DFT results

* Pt3Rh6Se16 in #10, (001) facet: r2SCAN+rVV10 surface formation energy 0.39 J m-2
* Mg3Cu2 in #12, (001) facet: LDA surface formation energy 0.82 J m-2